crystal; case; functional; remark; result
silanol-terminated SiO2 (α-cristobalite, (101) face) with 4.9 single ≡Si–OH sites per nm²; "surface O atom (bonded to Si, and to Ga of the adsorbate; 0.3 Å below the adsorbate-free surface's top heavy atom) beside the adsorbed product of the step O-Ga(NMe2)2* + H → O-Ga(NMe2)* + HNMe2 (earlier: Ga(NMe2)3 monomer binds at O-H and loses NMe2 as HNMe2), coverage 0.61 per nm²"; HSE06 ΔSCF on r2SCAN+rVV10 geometries; "its lab check passed, but had no case like this; the product may have lower forms"; "core-level O 1s binding energy (from the vacuum level of the adsorbate-free surface, calibrated to one measured line) 536.47 eV; core-level O 1s binding-energy shift (relative to the substrate's own line) -1.48 eV"
bare monoclinic HfO2(001); "O atom (bonded to H and C, and to Hf of the surface; donating an H bond to O) of intact adsorbed HCOOH, coverage 0.95 per nm²"; PBEsol ΔSCF on r2SCAN+rVV10 geometries; "its lab check passed, but had no case like this; the surface is metastable, as it has a lower form; at best metastable, as a reacted form is lower; a bond of the surface opens"; "core-level O 1s binding energy (from the vacuum level of the adsorbate-free surface, calibrated to one measured line) 538.89 eV; core-level O 1s binding-energy shift (relative to the substrate's own line) 2.71 eV"
hydroxylated anatase TiO2(001) at a terminal OH coverage of 4.7 nm⁻²; "surface O atom (bonded to 2 Ti, and to Hf of the adsorbate; 1.0 Å below the adsorbate-free surface's top heavy atom; one of 2 alike) beside intact adsorbed Hf(NMe2)4, coverage 0.78 per nm²"; HSE06 ΔSCF on r2SCAN+rVV10 geometries; "its lab check passed, but had no case like this; the real surface's full reconstruction is left out; at best metastable, as a reacted form is lower"; "core-level O 1s binding energy (from the vacuum level of the adsorbate-free surface, calibrated to one measured line) 535.77 eV; core-level O 1s binding-energy shift (relative to the substrate's own line) 0.01 eV"
hydroxylated wurtzite ZnO(0001) (5.6 bridging OH/nm²); "surface O atom (bonded to 2 Zn, and to Sn of the adsorbate; 0.2 Å above the adsorbate-free surface's top heavy atom) beside the adsorbed product of the step O-SnMe3* + H2O → O-SnMe2(OH)* + CH4 (earlier: SnMe4 binds at O-H and loses Me as CH4), coverage 0.92 per nm²"; PBEsol ΔSCF on r2SCAN+rVV10 geometries; "its lab check passed, but had no case like this; the slab has an unscreened polarization field; the slab's own field lowers the top's lines by roughly 0.2 eV against the substrate's; the product may have lower forms"; "core-level O 1s binding energy (from the vacuum level of the adsorbate-free surface, calibrated to one measured line) 533.33 eV; core-level O 1s binding-energy shift (relative to the substrate's own line) -0.19 eV"
hydroxylated monoclinic ZrO2(-111), with 4.5 bridging OH per nm²; "surface O atom (bonded to H and Zr, and to Zr of the adsorbate; 0.3 Å above the adsorbate-free surface's top heavy atom) beside intact adsorbed Zr(NEtMe)4, coverage 0.75 per nm²"; HSE06 ΔSCF on r2SCAN+rVV10 geometries; "its lab check passed, but had no case like this; a bond of the surface opens"; "core-level O 1s binding energy (from the vacuum level of the adsorbate-free surface, calibrated to one measured line) 536.30 eV; core-level O 1s binding-energy shift (relative to the substrate's own line) 1.66 eV"
clean a-Al2O3 slab; "surface O atom (bonded to 2 Al, and to C of the adsorbate; 0.1 Å above the adsorbate-free surface's top heavy atom) beside intact adsorbed acetylacetone (enol), coverage 0.90 per nm²"; r2SCAN ΔSCF on r2SCAN+rVV10 geometries; "one small patch, and a learned potential made the glass; at best metastable, as a reacted form is lower"; "core-level O 1s binding energy (from the vacuum level of the adsorbate-free surface, calibrated to one measured line) 538.13 eV; core-level O 1s binding-energy shift (relative to the substrate's own line) 1.26 eV; initial-state part of the O 1s shift (relative to the substrate's own line) 1.02 eV; final-state (screening) part of the O 1s shift (relative to the substrate's own line) 0.24 eV"